Computed values

According to hybrid DFT (HSE06), Cs2NaScCl6 double perovskite (space group Fm-3m) (-2% biaxial strain in the (001) plane) has a calculated lowest direct bandgap of 5.532 eV, an energy relative to the unstrained structure of 3.333 meV per atom and an average in-plane stress (tensile positive) of -0.953 GPa.
At the DFT-PBEsol level, Ta4C3P (space group R-3m) shows an electronic DOS in a window of about ±0.2 eV centered on the Fermi energy of 0.382 states/eV per atom, a Voigt–Reuss–Hill shear modulus of 137.4 GPa, a Young's modulus (Voigt–Reuss–Hill average) of 355.6 GPa, a C11 of 503.2 GPa, a C12 of 148.3 GPa and a C13 of 208.8 GPa.
According to rVV10, C6H8B2O4 (space group P-1) has an average electron effective mass of 1.62 m₀.
At the DFT (r2SCAN) level, MgScAg2 (space group P4/mmm) shows an electronic DOS in a window of about ±0.2 eV centered on the Fermi energy of 0.543 states/eV per atom, a mean Fermi speed of 6.090 10⁵ m/s, a Voigt–Reuss–Hill shear modulus of 30.89 GPa, a Young's modulus (Voigt–Reuss–Hill average) of 81.55 GPa, a C11 of 94.16 GPa and a C12 of 63.21 GPa.
According to rev-vdW-DF2, Mg2Ge5ZnO8 (space group P4mm) (remark: doubtful: the gap is so narrow that the bands may be crossed or inverted) has a calculated lowest direct bandgap of 1.155 eV.
At the PET-OMat-S (machine-learned potential) level, Fe4IrAl5 (space group P4/mmm) (-1.6% biaxial strain in the (001) plane) shows a mean atomic volume of 12 A^3/atom.
According to vdW-DF2, V12W2SiGe (space group Fm-3) has a formation energy per atom of -0.1 eV per atom.
According to DFT (LDA), RbCN (space group Pmmn) has an incompressibility of 20 GPa.
At the DFT-PBEsol level, FrKLaAgCl6 (space group F-43m) shows a mean atomic volume of 31 A^3/atom.
At the SevenNet-0 (machine-learned potential) level, IrNi (space group I41/amd) (remark: without LO-TO splitting) shows a highest Γ-point phonon frequency of 209 cm⁻¹.
At the PBEsol+DMFT level, MnIrCoSn (space group F-43m) shows a largest lasting magnetic moment of any d shell in the paramagnetic regime of 3.721 Bohr magnetons and a max. d-shell μ_inst of 3.851 Bohr magnetons.
At the DFT-PBEsol level, Mn3Fe7Co2Pd2 (space group P4mm) (remark: doubtful) shows an electronic DOS in a window of about ±0.4 eV centered on the Fermi energy of 1.211 states/eV per atom and a spin polarisation near the Fermi level of -6.47 %.
At the DFT (r2SCAN) level, Fe3Co4Si (space group I4/mmm) shows a calculated density of 7.982 g/cm³, an average nearest-neighbor distance of 2.433 Å, a unit-cell edge length a of 5.623 Å and a lattice constant c of 11.35 Å.
At the PBEsol+SOC level, Co3Al2Si (space group P4/mmm) (spins alternating (110) planes) shows a magnetization M of 0.0 Bohr magnetons per atom.
According to PBEsol0, CdZn5Se4Te2 (space group P31m) has a calculated band gap of 2.3 eV.
According to PET-OMat-S (machine-learned potential), LiScTaCoCu2Al3 (space group Pm) (remark: without LO-TO splitting) has a highest Γ-point phonon frequency of 381 cm⁻¹.
According to DFT-PBEsol, NiCd8 (space group I4/mmm) has a mean atomic volume of 19 A^3/atom.
At the SevenNet-0 (machine-learned potential) level, Y3Ni2ZnAl3 (space group P-62m) shows a formation energy per atom of -0.5 eV per atom.
At the DFT (r2SCAN) level, Ta2MoAl8Ni (space group P3m1) shows a mean atomic volume of 15 A^3/atom.
At the hybrid DFT (HSE06) level, La4In5O13 (space group Pbam) shows a calculated band gap of 0.0 eV.
At the r2SCAN+D3(BJ)-ATM level, Mg2Sc6O (space group Fm-3m) shows a formation energy per atom of -0.7 eV per atom.
At the DFT (r2SCAN) level, TiSiC2 (space group R3m) (remark: doubtful) shows an average electron effective mass of 1.11 m₀.
At the DFT (r2SCAN) level, Sc4RhCu2In (space group R-3m) shows an electronic DOS in a window of about ±0.2 eV centered on the Fermi energy of 0.605 states/eV per atom.
At the mBEEF level, TaTcIrAl (space group P42/mmc) shows an electronic DOS in a window of about ±0.2 eV centered on the Fermi energy of 0.115 states/eV per atom.
At the DFT (LDA) level, SnBr2 (space group Pnma) (remark: doubtful) shows a hole conductivity effective mass (directional harmonic mean) of 0.932 m₀.
According to MACE-MPA-0 (machine-learned potential), Ba2InSbO6 (space group P4/mmm) has a Voigt–Reuss–Hill shear modulus of 70.71 GPa, a Young's modulus (Voigt–Reuss–Hill average) of 174.8 GPa, a C11 of 228.8 GPa, a C12 of 71.89 GPa, a C13 of 57.39 GPa and a C33 of 172.8 GPa.
According to DFT-PBEsol, TlRhS2 (space group R3m) has a mean atomic volume of 20 A^3/atom.
At the DFT (r2SCAN) level, Hf2NbAl (space group Cmcm) shows a unit-cell edge length a of 6.356 Å, a lattice parameter b of 9.934 Å, a lattice constant c of 4.889 Å, a calculated density of 10.26 g/cm³, an average nearest-neighbor distance of 2.887 Å and a shortest center-to-vertex distance in the Hf coordination polyhedron of 2.877 Å.
According to M06-SX, Hf2TiPd4As4 (space group Pm) has a calculated band gap of 0.0 eV.
According to DFT-PBEsol, Mg4ZnSe5 (space group R-3m) has a hole conductivity effective mass (directional harmonic mean) of 0.575 m₀.
According to EAM (force field), Fe2Pt6CuAg (space group Cm) has an incompressibility of 226 GPa.
According to r2SCAN-L, Zr3N (space group P6_322) (on the lattice of Ti3N) has an electronic DOS in a window of about ±0.2 eV centered on the Fermi energy of 0.971 states/eV per atom.